{"compound": "rhombohedral Ag2 As2 Ca1 Li2(10-11) slab", "space_group": "R-3m, rhombohedral", "system": "11.2 Å thick layer", "method": "HSE06", "ionization potential [eV]": 3.75}